indium monosulfide (InS), atomically thin sheet, fixed InSe cell
functional: r2SCAN+D4
ionization energy: 6.37 eV

ε-indium monoselenide
functional: PBE+D3(BJ)
shear modulus (Hill average): 14.93 GPa
Young's modulus (Hill average): 37.83 GPa
energy relative to the R3m structure: 0.32 meV/atom
Poisson's ratio (Hill average): 0.267